First-principles data

compound  space group  method  result
Zr3N2  R-3c  r2SCAN, with independent particles  k (film, λ = 248 nm) 1.75; thin-film refractive index (n) at λ = 248 nm 2.51
C14 Laves phase NbFe2  -  DFT-r2SCAN  compression modulus 174 GPa
PaC  Fm-3m  DFT-PBEsol  ΔH_f -0.45 eV per atom
CdTi2O5  Cmcm  DFT-HSE06  computed E_g 4.86 eV